When YFe2SiB (space group I4mm) is calculated with r²SCAN, the volume is 13.3 Å³ per atom.
When La2MgH8 (space group No. 71) is calculated with r²SCAN, the mean Bader basin volume (La) is 19.5 Å³, the mean Bader basin volume (Mg) is 6.1 Å³ and the mean Bader basin volume (H) is 9.0 Å³.
We ran r2SCAN+rVV10 on C12H7NO3 (space group No. 2) and found that its distance to the next valence band is 0.04 eV.
When FrCmSe2 (space group No. 166) is calculated with r2SCAN+rVV10 shifted to the HSE06 gap, the calculated onset above band gap is 0.17 eV, the onset of direct absorption at 10 per μm is 3.18 eV, the direct absorption at 589 nm is 0.00 per μm and the efficiency of an ideal solar cell 0.5 μm thick by direct absorption is 7.7 %.